Simulation summary

Crystal & Space group & System & Functional & Remark & Result \\
\hline
monoclinic P21/c phase of HfO$_{2}$ with 6.25 cat.% Si and an uncompensated O-vacancy site fraction of 3.12% & - & stress-free, one quasi-random Hf30Si2O62 cell & HSE06 on r2SCAN+rVV10 geometries & not checked against measurements & energy difference from the polar Pca2_1 phase, E − E(Pca2_1) -90.4 meV per formula unit \\
a-Si$_{3}$N$_{4}$ with 4.3 NH$_{2}$/nm² and 4.3 NH/nm² & - & surface Si atom (bonded to 3 N, and to N of the adsorbate; 1.3 Å below the adsorbate-free surface's top heavy atom) beside intact adsorbed Ti(NMe2)4, coverage 0.86 per nm² & r2SCAN ΔSCF on r2SCAN+rVV10 geometries & its lab check passed, but had no case like this; one small patch, and a learned potential made the glass; the surface is metastable, as it has a lower form; partly dissociated, with a bond stretched by over 18%; a bond of the surface opens & Si 2p3/2 binding energy (referenced to the vacuum level of the adsorbate-free surface, calibrated to one measured line) 105.96 eV; Si 2p3/2 core-level shift with respect to the substrate line 0.73 eV; initial-state contribution to the substrate-referenced silicon 2p3/2 binding-energy shift 0.68 eV; final-state relaxation term in BE(Si 2p3/2) − BE(substrate Si 2p3/2) 0.05 eV \\
bare W(110) & - & tetraisopropoxohafnium adsorbed on a full inhibitor layer of aniline (bound by aniline → C6H6N* + ½ H2; 2.0 per nm²), 1.48 nm² cell & optB88-vdW//r2SCAN+rVV10 & not checked against measurements & molecular adsorption energy (negative if bound) -2.02 eV \\
Pt(001)/P4mm-BaTiO$_{3}$(001)/Pt(001) junction in short circuit & - & 21 cation planes thick, ending in BaO, fcc Pt strained to fit the film, abrupt single-domain model, planes counted from the interface that the polarization points away from & r2SCAN+rVV10 & not checked against measurements & out-of-plane polar cation–anion displacement δ$_{z}$ in cation plane 1 0.35 Å; out-of-plane polar cation–anion displacement δ$_{z}$ in cation plane 2 0.13 Å; out-of-plane polar cation–anion displacement δ$_{z}$ in cation plane 3 0.16 Å; out-of-plane polar cation–anion displacement δ$_{z}$ in cation plane 4 0.16 Å; out-of-plane polar cation–anion displacement δ$_{z}$ in cation plane 5 0.15 Å; out-of-plane polar cation–anion displacement δ$_{z}$ in cation plane 6 0.16 Å \\
Zn/Ti co-substituted wurtzite AlN with cation-site fractions of 8.33% Zn and 8.33% Ti & - & (0001) film at +3% biaxial strain, one quasi-random Al40Zn4Ti4N48 cell & r2SCAN+rVV10 & - & mean net Bader charge of Al 2.50 e; mean net Bader charge of Zn 1.10 e; mean net Bader charge of Ti 2.06 e; mean net Bader charge of N -2.34 e \\
clean Cu(111) & - & I atom (bonded to C, and to 2 Cu of the surface) of intact adsorbed CH3I, coverage 1.14 per nm² & r2SCAN+rVV10 & - & bond length d(I-C) 2.18 Å; shortest I–Cu bond length to the surface 2.73 Å; maximum I–Cu bond distance to the substrate 2.79 Å; z − z(top heavy atom of the adsorbate-free surface) 2.5 Å \\
tetragonal MoSi$_{2}$ & No. 139 & Ni$_\text{Mo}$ center, rich limits set by the pure elements or spontaneous vacancies, ignoring other compounds & PBEsol on r2SCAN geometries & not checked against measurements; may not be converged with the cell's size & heat of solution of bulk nickel at the Mo-rich limit 2.12 eV; heat of solution of bulk nickel at the Si-rich limit 0.32 eV \\
reaction TiCl4(g) + 9/2 SiH3Cl(g) → TiSi(s) + 3/2 SiHCl3(g) + 2 SiCl2(g) + 6 H2(g) & - & - & rev-vdW-DF2 & this method missed its lab check, putting depositions too far uphill & electronic contribution to the reaction energy 2.42 eV; reaction Gibbs energy at 200 °C with all gaseous species at partial pressures of 1 bar 0.05 eV; reaction Gibbs energy at 300 °C with all gaseous species at partial pressures of 1 bar -0.39 eV; reaction Gibbs energy at 400 °C with all gaseous species at partial pressures of 1 bar -0.84 eV \\
reaction of OH⁻ with the cyclic Si(OH)$_{2}$O(SiH$_{2}$O) cluster in water (strained SiO$_{2}$ model, breaking the Si–O bond of Si(OH)$_{2}$-O) & - & 3 further explicit waters, etchant at 1 mol/L, associative path & ωB97M-V/C-PCM//B3LYP-D4 & this method missed its lab check; the change with temperature is unreliable & log₁₀(k$_{TST}$/s⁻¹) per bond (80 °C, [etchant] = 1 M) 5.9 \\
an isolated pair of neutral B and Ba atoms & - & lowest electronic state found, head-on collision, by centre-of-mass energy & scalar-relativistic MP2 & not checked against measurements & minimum internuclear distance at a collision energy of 1 eV 1.907 Å; minimum internuclear distance at a collision energy of 3 eV 1.717 Å; minimum internuclear distance at a collision energy of 10 eV 1.446 Å; minimum internuclear distance at a collision energy of 30 eV 1.184 Å; minimum internuclear distance at a collision energy of 100 eV 0.890 Å; minimum internuclear distance at a collision energy of 300 eV 0.636 Å \\
an O vacancy with added 2 H near the interface of Al2O3 on Si(001) & - & 0.2 Å into the amorphous Al2O3 from interface 1, the upper (001) face of Si against Al2O3 & HSE06 & one site in one model; shallow levels aren't counted; the passivant doesn't stay bonded at the defect; includes a wider rearrangement of the stack; its depth differs with its charge & ground-state charge state in the p-type limit (E$_{F}$ at the Si VBM) 2 e; equilibrium defect charge for the Fermi level at E$_{C}$ of Si 0.00 e \\
a-In-Ga-O (cation ratio In:Ga = 3:1) & - & In atom (bonded to 6 O; 3.80 Å from the defect) at an O vacancy holding one H (charge +1; as H on metal; the missing O was bonded to 4 In; nearest metals In at 2.1 Å, In at 2.2 Å, In at 2.3 Å, In at 3.0 Å and Ga at 3.3 Å) & LAK on r2SCAN geometries & such values missed their lab check, which had only other elements; a learned potential made the glass & ¹¹⁵In quadrupolar coupling constant C_Q 283 MHz \\
Mo(NH$_{3}$)F$_{3}$* dissociation to Mo(NH$_{2}$)F$_{3}$* and H* on the Mo/N termination of β-Mo$_{2}$N(001) & - & - & optB88-vdW//rev-vdW-DF2 & this method puts whole depositions too far uphill & reaction energy at infinite separation of the adsorbed species -0.96 eV \\
FSG (SiOF) with 7 at.% F (modeled as Si$_{36}$F$_{8}$O$_{68}$) & - & reaction Si-F + NH3 → Si-NH2 + HF of one molecule with one Si-F bond, at one 1.58 Å bond picked for a low transition state, with the attacked Si bonded to F at 1.58, O at 1.60, O at 1.61 and O at 1.62 Å, and the leaving F to Si at 1.58 Å, the 2nd of 2 such & transition-state theory on r2SCAN+rVV10 & not checked against measurements; the glass is a bond-switching model; other bonds change too; the highest of 2 saddles; rough, as the saddle's unstable mode wasn't resolved; no tunnelling or back reaction & common logarithm of the preexponential factor A in s⁻¹ (T = 900 °C, zero-point contribution included) 12.9 \\
cubic RuSi & No. 221 & freestanding 0.21-nm-thick (110)-oriented thin film, 1 atomic layer, 300 K, current along [001] & RPBE on rescaled r2SCAN geometries & not checked against measurements & ballistic conductance per unit width at E − E$_{F}$ = -0.2 eV 3.05 G₀/nm; ballistic conductance per unit width at E − E$_{F}$ = -0.1 eV 3.24 G₀/nm; ballistic conductance per unit width at E − E$_{F}$ = +0.1 eV 3.73 G₀/nm; ballistic conductance per unit width at E − E$_{F}$ = +0.2 eV 4.03 G₀/nm \\
the gas-phase reaction PH2(OMe) → PH + MeOH & - & - & transition-state theory on ωB97M-V//PBE0-D3(BJ) & not checked against measurements; the products need a change of spin & common logarithm of the unimolecular rate coefficient in the high-pressure limit (s⁻¹), 200 °C -16.0; common logarithm of the unimolecular rate coefficient in the high-pressure limit (s⁻¹), 300 °C -10.8; common logarithm of the unimolecular rate coefficient in the high-pressure limit (s⁻¹), 400 °C -7.1 \\